Crystal	Symmetry	Method	Calculated band-gap energy [eV]
Hg4Se2STe	Amm2	r2SCAN+D3(BJ)-ATM	0.00